DFT results

Q: What does r2SCAN+U give for orthoferrite EuFeO3 (Pnma)?
A: The average net Bader charge per Eu atom is 2.07 e, the average net Bader charge per Fe atom is 1.89 e and the average net Bader charge per O atom is -1.32 e.